{"formula": "Co6NiGe4 (cobalt nickel germanide)", "sg": "#156", "case": "neutral cobalt monovacancy (site 1 of 6), cell size N_atoms = 33", "xc": "r2SCAN", "remark": "doubtful", "DOS within ~0.4 eV of EF [states/eV per atom]": 0.665, "spin polarization around the Fermi energy [%]": -31.09, "total spin moment per cell [Bohr magnetons]": 11.81, "largest local magnetic moment (spin contribution) [Bohr magnetons]": 2.021}
{"formula": "Ti3ZnO (titanium zinc oxide)", "sg": "#63", "case": "neutral titanium monovacancy (site 1 of 2), cell size N_atoms = 30", "xc": "r2SCAN+D3(BJ)", "DOS within ~0.4 eV of EF [states/eV per atom]": 0.665}
{"formula": "NpIr2Si2", "sg": "P4/nmm", "xc": "LDA", "remark": "not the ground state", "DOS within ~0.4 eV of EF [states/eV per atom]": 1.730, "spin polarization around the Fermi energy [%]": 68.81, "largest local magnetic moment (spin contribution) [Bohr magnetons]": 3.285}
{"formula": "Hf2IrNi3Si4 (hafnium iridium nickel silicide)", "sg": "#115", "case": "vanadium atom occupying a hafnium lattice site, 1 out of 8", "xc": "PBEsol", "DOS within ~0.4 eV of EF [states/eV per atom]": 0.373, "spin polarization around the Fermi energy [%]": 6.90, "total spin moment per cell [Bohr magnetons]": 1.034, "largest local magnetic moment (spin contribution) [Bohr magnetons]": 1.220}
{"formula": "Ba2Pt5Si (barium platinum silicide)", "sg": "#107", "case": "indium atom occupying a silicon lattice site, 1 out of 4", "xc": "PBEsol", "DOS within ~0.4 eV of EF [states/eV per atom]": 0.388}
{"formula": "intermetallic La2PdCu3Al4", "sg": "#21", "case": "silver atom occupying a copper lattice site (4-fold site), 1 out of 9", "xc": "HSE06", "DOS within ~0.4 eV of EF [states/eV per atom]": 0.534}
{"formula": "ZrNbIr10", "sg": "C2/m", "xc": "r2SCAN+rVV10", "DOS within ~0.4 eV of EF [states/eV per atom]": 0.709}
{"formula": "ScZrSnC", "sg": "P-6m2", "case": "N substituting for C, 1 in 8", "xc": "HISS", "DOS within ~0.4 eV of EF [states/eV per atom]": 0.274}
{"formula": "TiW2NbO8 (titanium tungsten niobium oxide)", "sg": "#25", "xc": "HSEsol", "remark": "doubtful: it relaxed to a cell whose proportions differ from the given one's by over 8%", "DOS within ~0.4 eV of EF [states/eV per atom]": 0.333}
{"formula": "BaSi2 (barium silicide)", "sg": "#166", "case": "strontium atom occupying a barium lattice site, 1 out of 8", "xc": "PBEsol", "DOS within ~0.4 eV of EF [states/eV per atom]": 0.343}
{"formula": "HfSb2 (hafnium antimonide)", "sg": "#140", "xc": "HSE06", "DOS within ~0.4 eV of EF [states/eV per atom]": 0.225}
{"formula": "intermetallic Au8Ag3In2", "sg": "#65", "xc": "PBEsol", "DOS within ~0.4 eV of EF [states/eV per atom]": 0.302}
{"formula": "intermetallic Sr2Ir4ZnSn3", "sg": "#115", "case": "neutral iridium monovacancy (site 2 of 3), cell size N_atoms = 30", "xc": "r2SCAN+D3(BJ)-ATM", "DOS within ~0.4 eV of EF [states/eV per atom]": 0.447}
{"formula": "In4Bi3Sb (indium bismuth antimonide)", "sg": "#107", "xc": "PBEsol", "DOS within ~0.4 eV of EF [states/eV per atom]": 0.344, "mixing enthalpy with respect to P4/nmm InBi and P4/nmm InSb [meV/atom]": 1.967}
{"formula": "TaBSe", "sg": "#166", "case": "neutral native tantalum interstitial, cell size N_atoms = 24", "xc": "OFR2", "DOS within ~0.4 eV of EF [states/eV per atom]": 0.416}
{"formula": "Hf3Rh2CuGaAl2", "sg": "#8", "case": "neutral hafnium monovacancy (site 2 of 2), cell size N_atoms = 27", "xc": "HSE06", "DOS within ~0.4 eV of EF [states/eV per atom]": 0.379}
{"formula": "intermetallic Mg2Pd4In3", "sg": "#164", "case": "neutral indium monovacancy (14-fold site), cell size N_atoms = 36", "xc": "HSE06", "DOS within ~0.4 eV of EF [states/eV per atom]": 0.304}
{"formula": "HfTa3C2 (hafnium tantalum carbide)", "sg": "#164", "xc": "SCAN+rVV10", "DOS within ~0.4 eV of EF [states/eV per atom]": 0.495}
{"formula": "ScFe2SnO6 (scandium iron tin oxide)", "sg": "#146", "case": "neutral iron-on-scandium antisite, cell size N_atoms = 40", "xc": "r2SCAN", "remark": "doubtful: the run may have ended in a false, metastable or unconverged electronic or spin state", "DOS within ~0.4 eV of EF [states/eV per atom]": 0.383, "spin polarization around the Fermi energy [%]": -3.87, "total spin moment per cell [Bohr magnetons]": 3.611, "largest local magnetic moment (spin contribution) [Bohr magnetons]": 3.938}
{"formula": "Zr4AlC2Sb", "sg": "#187", "xc": "BEEF-vdW", "DOS within ~0.4 eV of EF [states/eV per atom]": 0.426}
{"formula": "ZnNbF6", "sg": "P312", "case": "neutral H interstitial, 24-atom cell", "xc": "r2SCAN+D3(BJ)", "DOS within ~0.4 eV of EF [states/eV per atom]": 0.745}
{"formula": "TiTa2Nb3C3 (titanium tantalum niobium carbide)", "sg": "#146", "case": "zirconium atom occupying a titanium lattice site, 1 out of 4", "xc": "PBEsol", "DOS within ~0.4 eV of EF [states/eV per atom]": 0.562}
{"formula": "Zr3GaN2", "sg": "P63/mmc", "xc": "SOGGA", "DOS within ~0.4 eV of EF [states/eV per atom]": 0.439}
{"formula": "intermetallic Ca2Zn4InGa3", "sg": "#115", "case": "neutral zinc monovacancy (site 3 of 3), cell size N_atoms = 30", "xc": "HSE06", "DOS within ~0.4 eV of EF [states/eV per atom]": 0.317}
{"formula": "Si11C3", "sg": "#8", "case": "antimony atom occupying a silicon lattice site (site 7 of 11), 1 out of 33", "xc": "r2SCAN", "DOS within ~0.4 eV of EF [states/eV per atom]": 0.141}
{"formula": "intermetallic La2NiZn3", "sg": "#25", "case": "gallium atom occupying a zinc lattice site (next to 1 Ni and 2 Zn), 1 out of 12", "xc": "HSEsol", "DOS within ~0.4 eV of EF [states/eV per atom]": 0.609}
{"formula": "LiNiH3", "sg": "Pm-3m", "case": "N substituting for H, 1 in 24", "xc": "PBEsol+SOC", "DOS within ~0.4 eV of EF [states/eV per atom]": 0.181, "total spin moment per cell [Bohr magnetons]": 1.661, "largest local magnetic moment (spin contribution) [Bohr magnetons]": 0.551, "largest single-atom μ_orb (magnitude) [Bohr magnetons]": 0.014}
{"formula": "Mg4Zr4Pd3AuIn4", "sg": "#215", "xc": "r2SCAN", "remark": "doubtful", "DOS within ~0.4 eV of EF [states/eV per atom]": 0.387}
{"formula": "intermetallic Pt3NiCuAl3", "sg": "#146", "xc": "HISS", "DOS within ~0.4 eV of EF [states/eV per atom]": 0.326}
{"formula": "intermetallic Sr2In", "sg": "#157", "case": "neutral native indium interstitial, cell size N_atoms = 27", "xc": "optB88-vdW", "DOS within ~0.4 eV of EF [states/eV per atom]": 0.851}
{"formula": "intermetallic Zr2Cu2Ga3", "sg": "#11", "xc": "SOGGA", "remark": "doubtful: the average over energy may be far from the value at the Fermi level itself, and can even change the other way", "DOS within ~0.4 eV of EF [states/eV per atom]": 0.379}
{"formula": "Fe5B2Si", "sg": "#140", "xc": "HSE06", "DOS within ~0.4 eV of EF [states/eV per atom]": 0.292, "spin polarization around the Fermi energy [%]": -34.18, "largest local magnetic moment (spin contribution) [Bohr magnetons]": 2.867}